Simulation summary

Compound & System & Theory & Remark & Result \\
\hline
B1-MgO/B1-ZnO (111) superlattice & 2 and 1 cation planes in turn, stress-free, space group P-3m1, pseudocubic axes a ≤ b ≤ c, single domain at 0 K and fixed strain & r2SCAN+rVV10 with PBEsol's Born charges and ε∞ & not checked against measurements; r2SCAN+rVV10 misses the rise in permittivity seen in real (Be,Mg)O films & isotropic average of the static dielectric tensor 12.5; static k value (out of plane) 11.8; static dielectric constant along a 12.5; static relative permittivity along the b axis 12.5; static relative permittivity along the c axis 12.5 \\
zinc-blende Si0.5Ge0.5 & Co on the Si site, an ordered alloy, charge 0, spin 1/2, about C3v symmetry, nucleus: Co with 4 Ge at 2.35 to 2.40 Å, part of the defect and with the most spin & HSE06 & transition-metal guests' couplings missed their lab check; may be spin-contaminated; the orbital term is left out, and may be large & ⁵⁹Co principal hyperfine coupling constant (smallest in magnitude) 2.05 MHz; cobalt-59 hyperfine coupling tensor eigenvalue with the second-largest absolute value -174 MHz; ⁵⁹Co principal hyperfine coupling constant of largest magnitude -174 MHz; core-polarisation part of A_iso(⁵⁹Co) -518 MHz \\
amorphous In-Ga oxide (In:Ga = 1:1) & O atom (bonded to 1 In and 2 Ga; 3.51 Å from the defect) at an O vacancy holding one H (charge +1; as H on metal; the missing O was bonded to 3 In and 1 Ga; nearest metals In at 2.5 Å, In at 2.5 Å, In at 2.7 Å, Ga at 2.7 Å and In at 3.0 Å) & LAK on r2SCAN geometries & such values missed their lab check; a learned potential made the glass; includes a lasting rearrangement of the glass & NQCC C_Q for ¹⁷O 5.34 MHz \\
clean Ge(100)-p(2×2) with buckled dimers & O atom (bonded to C, and to Ge of the surface) of intact adsorbed CF3COOH, coverage 0.78 per nm² & HSE06 ΔSCF on r2SCAN+rVV10 geometries & not checked against measurements & O 1s XPS chemical shift referenced to the O atom bonded to C in the free CF3COOH molecule -3.89 eV \\